DFT results

Formula  Symmetry  experiment  Theory  Lattice constant a [Å]  Lattice constant c [Å]
Ta$_4$AlC$_3$ MAX phase  -  a = 3.11, c = 24.1 Å (α, 413 MAX phase)  r²SCAN+D4  3.121  24.125
stannite Cu$_2$CdSnSe$_4$  I$\bar{4}$2m, No. 121  a = 5.826 Å (tetragonal)  optB86b-vdW  5.870  11.509